Calculated properties

r2SCAN gives tetragonal V3Cr2Pd in P4/mmm a magnetic moment per atom of 0.18 μB/atom.
r2SCAN+rVV10 predicts that orthorhombic NpOCl2 in Immm has a magnetic moment per atom of 0.00 μB/atom.
r2SCAN+U predicts that triclinic Cs2TlUI8 in P-1 has a magnetic moment per atom of 0.00 μB/atom.
r2SCAN+U predicts that tetragonal Ba2Cu3O4Cl2 in I4/mmm has a magnetic moment per atom of 0.09 μB/atom.
r2SCAN+U predicts that orthorhombic Li2Co(PO4)F in Pnma has a magnetic moment per atom of 0.00 μB/atom.
r2SCAN+U gives Na2InPuI6 in R3 a magnetic moment per atom of 0.50 μB/atom.
r2SCAN predicts that CoIn2Sn in Cmcm has a magnetic moment per atom of 0.14 μB/atom.
r2SCAN+U gives tetragonal AgNiRhF6 in P42nm a magnetic moment per atom of 0.00 μB/atom.